Computed values

Crystal & Symmetry & System & Method & Remark & Isotropic hyperfine constant a(²⁹Si) [MHz] & ²⁹Si anisotropic hyperfine parameter b (with A∥ = a + 2b) [MHz] \\
\hline
diamond cubic Si & Fd-3m & Pd on Si's site, charge +1, spin 1/2, about C3v symmetry, nucleus: Si with 4 Si at 2.35 to 2.36 Å, 5.85 Å from the atom with the most spin, mean of 3 alike & PBEsol on HSE06 geometries & the isotropic part lacks core polarization & -7.56 & -1.69 \\